DFT results

Crystal; System; Functional; Remark; Result
a-InGaZnO4 (low density, 5.53 g/cc); "Ga atom (bonded to 4 O; 3.93 Å from the defect) at an O vacancy (charge +2; the missing O was bonded to 1 In, 1 Ga and 1 Zn; nearest metals Zn at 2.4 Å, In at 2.5 Å, Ga at 2.7 Å, Zn at 3.0 Å and In at 3.2 Å)"; r²SCAN; "such values missed their lab check; a learned potential made the glass"; "gallium-71 quadrupolar coupling C_Q 18.0 MHz; EFG tensor asymmetry 0.70"
a-HfO2 with an OH site density of 6.7 sites/nm²; "reaction Ru(tmm)(CO)3 → Ru(tmm)(CO)2* + CO (Ru(tmm)(CO)3 = tricarbonyl(trimethylenemethane)ruthenium) at a full inhibitor layer of butylphosphonic acid (bound by BuPO3H2 + OH* → PC4H10O3* + H2O; 3.3 per nm²), 1.19 nm² of surface per supercell"; ωB97M-V//r2SCAN+rVV10; "not checked against measurements; one patch of a glass that a learned potential made"; reaction energy before product desorption, relative to the separated reactants 2.29 eV
HF on α-quartz SiO2(0001) with 9.7 F per nm²; not dissociated, surface concentration 0.70E14 cm-2; r2SCAN+rVV10; -; "shortest F-H···F hydrogen bond length, from the adsorbate's H to the acceptor 1.82 angstrom; maximum change in F–H bond length upon adsorption 0.007 angstrom"
Si(100)-(2×1), with one Cl on each dimer atom; one impact of a neutral 15 eV Ar atom, incident along the normal, aimed at a point 0.1 Å from the middle of the widest gap between the top atoms, on a line that passes 1.90 Å from Si 1.2 Å below the top and 0.15 Å from Si 2.5 Å below the top, slab at 0 K; RPBE on r2SCAN geometries; "not checked against measurements; one trajectory, not a mean"; total-energy difference, final state (relaxed slab, departed species at rest) minus initial state (undisturbed slab, free projectile) 4.74 eV
CCC(C)CCHC(C)O adsorbed on Ru(10-11); -; rev-vdW-DF2; -; "net Bader charge of the adsorbate -2.09 e; adsorbate-induced work function change, one adsorbate per 0.93 nm² 0.51 eV; highest harmonic vibrational frequency of the adsorbate 3042 cm-1"